Computed values

MACE-MPA-0 (machine-learned potential) gives a two-dimensional (2D) nanosheet of SnSeS (remark: doubtful: the cell and its end members may not have kept one structure) a mixing enthalpy ΔH$_{mix}$ with respect to SnSe$_{2}$ and SnS$_{2}$ in the same 2D structure of 0.233 meV per atom.
PBE+D3(BJ) gives a two-dimensional (2D) nanosheet of Sn$_{3}$SeS$_{5}$ (remark: doubtful: it includes the strain energy of another functional's geometry) a mixing enthalpy ΔH$_{mix}$ with respect to SnSe$_{2}$ and SnS$_{2}$ in the same 2D structure of 2.304 meV per atom.